{"formula": "monoclinic ordered Mg0.5Zn0.5S0.25Te0.75(010)", "sg": "Cm", "case": "8.5 Å thick", "xc": "PBEsol", "electron affinity χ [eV]": 3.42}
{"formula": "orthorhombic ZnAl2P2I2", "sg": "Fmm2", "case": "2D slab, 1 ML", "xc": "PBE+D3(BJ)", "remark": "doubtful", "electron affinity χ [eV]": 3.38}